First-principles data

Formula	Symmetry	System	Theory	Remark	Result
ClNSr$_{2}$	Fd$\bar{3}$m	-	DFT-r2SCAN	doubtful	hole mass (harmonic mean over directions) 2.076 m_e
BeCu2SiTeSe3	Pm	-	DFT-r2SCAN	-	density of states within about 0.4 eV of the Fermi level 0.259 states/eV per atom
Cl$_{2}$FLa	P6$_{3}$/mmc	-	HSE06+D3	doubtful: two programs disagree under rev-vdW-DF2	theoretical band gap 6.0 eV
CaGeMg	P$\bar{6}$2m	uniaxial [0001] strain of +2.4%, laterally clamped	DFT-r2SCAN	-	onset of strong absorption (10 per μm) 1.528 eV; reflectance at 589 nm 57.94 %; refractive index at 589 nm 4.684; extinction coefficient at 589 nm 3.499; refractive index at 193 nm 0.827; extinction coefficient at 193 nm 1.895
O$_{6}$Sc$_{3}$Y	R$\bar{3}$	-	DFT-PBEsol	-	bulk modulus 144 GPa
Mo10Si6C	P-31m	-	SG4	-	density of states within about 0.4 eV of the Fermi level 0.791 states/eV per atom
CoRhNi4Al8	P2/m	-	DFT (LDA)	-	density of states within about 0.4 eV of the Fermi level 0.264 states/eV per atom
Ga$_{3}$In$_{5}$Se$_{4}$Te$_{4}$	P3m1	biaxial ε$_{∥}$ = -1.5%, (0001) plane	r²SCAN+D3(BJ)	-	volume 30 Å³ per atom